Formula, Theory, Calculated upper sheet's gap [eV]
2D heterostructure CdI2/Bi2Te3, HSE06 with r2SCAN's spin-orbit shift, 3.12
MoTeS on Bi2Te2S, HSE06 with r2SCAN's spin-orbit shift, 1.49
2D heterostructure MoSe2/Bi2Te3, HSE06 with r2SCAN's spin-orbit shift, 1.79
MgCl2 on GeBi2Te4, HSE06 with r2SCAN's spin-orbit shift, 7.44
In2Se3-tet on Bi2Te3, HSE06 with r2SCAN's spin-orbit shift, 1.50
2D heterostructure In2Se3-tet/Bi2Te2S, HSE06 with r2SCAN's spin-orbit shift, 1.50